Calculated properties

Crystal, Case, Method, Remark, Result
"V_In near the In0.5Ga0.5As/InP(001) interface, with the In0.5Ga0.5As pseudomorphic", "3.7 Å from the interface 1 plane, in InP, coordinated to 4 P", HISS, one site in one model; the defect moves or rebonds away from this site; the same calculation in HSE06 missed its lab check, (+1/-3) charge transition level above the VBM of In0.5Ga0.5As 0.73 eV
As_Al substitutional defect near the Al2O3/In0.5Ga0.5As(001) interface (cation-terminated In0.5Ga0.5As face), "1.5 Å into the amorphous Al2O3 from interface 1, the upper cation-terminated (001) face of In0.5Ga0.5As against Al2O3, at a site bonded to 4 O", DFT-HSE06, one site in one model; one charge is only metastable; includes a wider rearrangement of the stack; not converged with the cell's size; this method missed its lab check, "(0/-2) charge transition level above the VBM of In0.5Ga0.5As 1.54 eV; EC − Et (0/-2, In0.5Ga0.5As) -1.02 eV; (0/-2) charge transition level above the VBM of amorphous Al2O3 3.83 eV; trap depth below the conduction band of amorphous Al2O3, 0/-2 transition 1.60 eV; (-1/-2) charge transition level above the VBM of In0.5Ga0.5As 1.53 eV; EC − Et (-1/-2, In0.5Ga0.5As) -1.01 eV"